Simulation summary

DFT (r2SCAN) predicts that NbRuAs (space group Pnma) has a density of 9.72 g cm⁻³, an energy relative to competing phases of 42 meV/atom, an E_coh of 5.75 eV/atom and an electronic density of states at the Fermi level N(E_F) of 0.24 per eV per atom. DFT-PBEsol predicts that Sc2Rh5B2Te (space group P4/mbm) has a density of 9.09 g cm⁻³ and an electronic density of states at the Fermi level N(E_F) of 0.53 per eV per atom.